First-principles data

| compound | space group | system | functional | remark | result |
|---|---|---|---|---|---|
| zinc-blende GaAs | F-43m | Zr on Ga's site, charge +1, no free-carrier scattering | r²SCAN + T-matrix and Boltzmann transport | this method missed its lab check on dopants that give free carriers; the defect's scattering is probably a little low | 300 K lattice thermal conductivity at a defect density of 1E17 cm-3 42.5 W m⁻¹ K⁻¹; phonon thermal conductivity at 300 K and a defect density of 1 × 10¹⁸ cm⁻³ 42.0 W m⁻¹ K⁻¹; κ_lat(300 K) at a defect concentration of 1×10¹⁹ cm⁻³ 38.0 W m⁻¹ K⁻¹; phonon thermal conductivity at 300 K and a defect density of 1 × 10²⁰ cm⁻³ 24.1 W m⁻¹ K⁻¹; lattice thermal conductivity at 300 K for a defect concentration of 1 × 10²¹ cm⁻³ 9.78 W m⁻¹ K⁻¹ |
| gaseous TaClBr⁺ | - | triplet, cation of: bromochlorotantalum | ωB97X-D3(BJ) | - | d(Ta–Cl) 2.198 Å; d(Ta–Br) 2.336 Å; bond angle ∠(Br–Ta–Cl) 121 deg |
| gaseous SnMe2(OH)2 | - | name: dihydroxodimethyltin | ωB97X-D3(BJ) | - | zero-point vibrational energy 2.682 eV |
| gaseous TeHF | - | name: fluorohydridotellurium | ωB97X-D3(BJ) | - | harmonic frequency 1 of 3 (lowest to highest) 628 1/cm; harmonic frequency 2 of 3 (lowest to highest) 719 1/cm; harmonic frequency 3 of 3 (lowest to highest) 2191 1/cm |
| Si–Si bond breaking by F⁻ attack on Si(SiH₃)₂(OH)-SiH₃ in water (cluster model for Si) | - | 4 additional explicit H₂O, etchant at 1 mol L⁻¹, associative reaction path | ωB97M-V/SMD//B3LYP-D4 | this method missed its lab check | free energy of activation ΔG_act (25 °C, max. rise from reactants or any prior minimum) 64.5 kJ/mol; log10 of the pseudo-first-order Eyring rate constant per bond in s⁻¹ at 25 °C and 1 mol/L etchant 1.5; log10 of the bimolecular Eyring rate constant per bond (L mol⁻¹ s⁻¹, 25 °C, dilute limit) 1.5 |
| gas-phase dissociation Sb(vinyl)2 → Sb(vinyl) + C2H3 | - | - | B2GP-PLYP-D3(BJ)//ωB97X-D3(BJ) | not checked against measurements | bond dissociation energy (BDE) at 0 K 2.70 eV |
| wurtzite Al0.75Sc0.25N with In on 16.7% of the cation sites | - | stress-free, one quasi-random Al28Sc12In8N48 cell, uniform polarization reversal through the layered hexagonal structure | LDA | the same calculation in r2SCAN+rVV10 missed its lab check; real films switch at far lower fields | Ec (intrinsic, max. path slope, forward) 17.5 MV/cm; theoretical intrinsic coercivity from the steepest slope of the polarization-reversal path, backward 18.1 MV/cm |
| gas-phase dissociation HfCl(NMe2)3⁺ → Hf(NMe2)3⁺ + Cl | - | - | ωB97M-V//ωB97X-D3(BJ) | not checked against measurements | reaction energy for dissociation at 0 K 3.49 eV |
| 4H-polytype SiC(0001̄) otherwise covered by H | - | reaction C3H8(g) → CH(CH3)2* + H* (dissociative adsorption) at two neighbouring top atoms (bare C and bare C), 0.98 nm² supercell | rev-vdW-DF2//r²SCAN+rVV10 | not checked against measurements | adsorption energy prior to reaction, negative for binding -0.31 eV; reaction energy relative to the separated reactants -3.08 eV |
| pristine Rh(111) | - | surface Rh atom (bonded to 9 Rh; level with the surface's top heavy atom; one of 16 alike) | r²SCAN on r²SCAN+rVV10 geometries | - | ground-state q_Bader(Rh) -0.05 e; q_Bader(Rh) with the core hole (hole charge included) -0.16 e |
| free pair of neutral silicon and antimony atoms | - | lowest state found, head-on (180° c.m. scattering), c.m. energies | scalar-relativistic PBE0 | not checked against measurements | closest-approach distance at 1000 eV 0.553 Å |
| a free-standing (110) film of 12 cation layers cut from anatase (I41/amd) TiO2 | - | bare | r²SCAN+rVV10 | this method missed its lab check | (d_1,2 − d_bulk)/d_bulk for cation planes numbered from the surface (mean over both sides of the slab) -41.9 %; (d_2,3 − d_bulk)/d_bulk for cation planes numbered from the surface (mean over both sides of the slab) 25.4 %; (d_3,4 − d_bulk)/d_bulk for cation planes numbered from the surface (mean over both sides of the slab) -15.9 %; (d_4,5 − d_bulk)/d_bulk for cation planes numbered from the surface (mean over both sides of the slab) 11.6 %; (d_5,6 − d_bulk)/d_bulk for cation planes numbered from the surface (mean over both sides of the slab) -9.1 %; (d_6,7 − d_bulk)/d_bulk for cation planes numbered from the surface (mean over both sides of the slab) 8.6 % |
| the gas-phase dissociation BBr3 → BBr2 + Br | - | - | PBE0-D3(BJ)//ωB97X-D3(BJ) | not checked against measurements | bond dissociation energy (BDE) at 0 K 4.19 eV |
| an isolated pair of neutral Na and La atoms | - | lowest electronic state found, relative to the separate atoms | scalar-relativistic PBE0 | not checked against measurements | interaction energy at a separation of 1.8 Å 7.047 eV; interaction energy at a separation of 2 Å 3.489 eV; interaction energy at a separation of 2.2 Å 1.692 eV; interaction energy at a separation of 2.4 Å 0.709 eV; interaction energy at a separation of 2.6 Å 0.128 eV; interaction energy at a separation of 2.8 Å -0.220 eV |
| Cu | Fm3̄m | (110) cleavage through a layer of substitutional Sn on Cu sites, Sn coverage 2.77 atoms nm⁻² or 1 per 4 primitive 1×1 cells, no net cell charge, cleavage through a 1.26 Å interlayer gap | r²SCAN+rVV10 on r²SCAN geometries | the same calculation in r2SCAN missed its lab check | change in relaxed work of separation per Sn atom (bulk-to-surface segregation energy, negative if embrittling) -1.65 eV; relative change in relaxed cleavage energy compared with the pristine crystal -17.1 % |
| gaseous Mo(O)MeCl⁻ | - | doublet, anion of: chloro(methyl)oxomolybdenum | r²SCAN-D4//ωB97X-D3(BJ) | - | electronic energy difference E(quartet) − E(doublet) 0.08 eV |
| elementary step CHNH* + * → HCN* + H* on Ir(111) | - | - | rev-vdW-DF2 | not checked against measurements | ΔrE for separately adsorbed species 0.46 eV |
| (213̄1) twin boundary in hcp ruthenium containing hydrogen impurities | - | segregant areal density 1.07 nm^-2 | RPBE | the same calculation in r2SCAN missed its lab check | minimum segregation energy over all sites, relative to the most stable bulk Ru site (negative if bound) -0.37 eV |
| HfO₂ | Pca2₁ | Hᵢ–C_O pair, most favourable atomic arrangement for each defect charge | DD-r²SCAN | not checked against measurements | relaxation volume for q = -1, EF at the VBM 7.4 Å³; V_rel (q = -1, EF = CBM) 5.6 Å³; sensitivity of the defect formation energy to biaxial tensile strain in the (001) plane, charge state -1, electron chemical potential at the VBM -116 meV/%; formation energy strain slope, uniaxial tension ∥ [100], q = -1, EF − E_VBM = 0 -28 meV/% |
| NH₃(a) + I(a) → NH₂(a) + HI(a) on Al₃Ti(110) (Al-terminated) | - | - | harmonic transition-state theory on r²SCAN+rVV10//rev-vdW-DF2 | the same calculation in rev-vdW-DF2 missed its lab check on barriers | log10 of the reverse rate coefficient in s⁻¹ per surface site at 300 °C, for unit coverages of the reacting species 8.9 |
| amorphous indium gallium zinc oxide with an atomic ratio of In:Ga:Zn = 1:3:2 | - | Ga atom (bonded to 4 O; 3.49 Å from the defect) at an O vacancy holding two H (charge +2; as one H on metal and a hydroxyl; the missing O was bonded to 1 In, 1 Ga and 2 Zn; nearest metals Ga at 1.7 Å, Zn at 2.1 Å, Zn at 2.3 Å, In at 2.8 Å and Ga at 3.5 Å) | LAK on r²SCAN geometries | such values missed their lab check; a learned potential made the glass; the sign means little, as η is near 1 | ⁷¹Ga quadrupolar coupling constant C_Q 13.6 MHz |
| vacancy-compensated Al-doped ZrO₂ in the antipolar Pbca structure, 6.25% Al on cation sites, 1.56% V_O on O sites | - | εxx = εyy = -1% referred to the polar phase's (001) plane, this phase's own lowest-energy orientation, one SQS realization, Zr₃₀Al₂O₆₃ | PBEsol | not checked against measurements | calculated Eg (counting any defect levels) 3.68 eV |
| insertion channel of the gas-phase SiH₂ + SiH₄ reaction leading to Si₂H₆ | - | - | r²SCAN-D4//ωB97X-D3(BJ) | the same calculation in ωB97M-V missed its lab check on activation energies; part of the path wasn't followed, so the barrier may be higher | activation enthalpy ΔH‡ at 298 K relative to separated reactants (singlet pathway) -51.6 kJ/mol |
| free pair of neutral beryllium and gallium atoms | - | spin treatment: unrestricted, state: lowest found | scalar-relativistic LDA | unlike r2SCAN's | net number of unpaired spins at a separation of 0.7 Å 1; net number of unpaired spins at a separation of 0.8 Å 1; net number of unpaired spins at a separation of 1.8 Å 1 |